Computed values

* am-InGaZnO<sub>4</sub>, In atom (bonded to 5 O at 2.05 to 2.20 Å), pristine, quenched model 5: r2SCAN with semicore states (remark: such values missed their lab check, which had only other elements; a learned potential made the glass) quadrupole coupling C_Q of ¹¹⁵In -100 MHz